- Hg2Zn5S6Se (space group P1), neutral Hg vacancy (next to 4 S), 28-atom cell, from the pure elements: HSE (remark: doubtful: it includes the strain energy of another functional's geometry) defect formation energy 3.6 eV
- Rb3AlF6 (space group I4/m), neutral vacant Rb site (Va(Rb)) (8-fold site), 30-atom cell, μ_i = μ_i(pure element): r²SCAN (remark: doubtful: it includes the strain energy of another functional's geometry) defect formation energy 6.9 eV
- ordered Zr0.5Ti0.5O2 (space group I41md), neutral vacant Zr site (Va(Zr)), 36-atom cell, μ_i = μ_i(pure element): HSE (remark: doubtful: it includes the strain energy of another functional's geometry) defect formation energy 18.4 eV
- Nb6Mo5Rh (space group C2/m), neutral Mo vacancy (site 3 of 3), 24-atom cell, from the pure elements: r²SCAN defect formation energy 2.6 eV